compound, symmetry, system, method, remark, result
Hf3P, No. 82, "Ti atom occupying a Hf lattice site (14-fold site), with 8.33% titanium", HSE12, -, average DOS within approximately ±0.4 eV of the Fermi level 0.382 states/eV per atom
BaLiP, No. 187, "(11-20) surface, 13.1 Å thick", hybrid DFT (HSE06), -, computed electronic band gap 1.19 eV
L10 RhV, -, "(110) surface, 15.3 Å thick", BEEF-vdW, -, average DOS within approximately ±0.2 eV of the Fermi level 1.120 states/eV per atom
CoH6K2O8P2, No. 12, "S atom occupying an O lattice site (2-fold site), site fraction 1/16", GAM, -, total magnetization of the cell 6 Bohr magnetons; largest on-site spin moment 2.660 Bohr magnetons
InMg2N, -, "(11-20)-oriented film, thickness: approx. 8 Å, indexing: ordered cell, substitution: Al for outermost In", hybrid DFT (HSE06), -, WF 3.90 eV
K2MgC2O6, R-3m, "Ag substituting for Mg, 1 in 4", DFT-LDA, "doubtful: the moment doesn't fit the electron count, so bands are partly filled on this k-mesh", total magnetization of the cell 0.777 Bohr magnetons; largest on-site spin moment 0.250 Bohr magnetons
CaIrSn, -, "(100)-oriented film, thickness: approx. 11 Å, indexing: ordered cell, substitution: La for outermost Ca", DFT (r2SCAN), -, computed electronic band gap 0.00 eV
Sb4Te7Y, No. 164, "Si atom occupying a Sb lattice site (6-fold site), site fraction 1/12", rVV10, -, unit-cell parameter a 4.411 angstrom; c lattice constant 24.04 angstrom; ⟨d⟩ from the doped site to its 6 NNs 3.036 angstrom; relative change in volume per atom -1.606 %